Simulation summary

W3ReO12 (I4mm); LDA; mean atomic volume: 13.4 Å3/atom
indium monosulfide (InS) (P4_12_12); PBEsol; calculated minimum vertical band gap: 2.071 eV; vs measured: InS (β, orthorhombic): smallest direct gap = 2.58 eV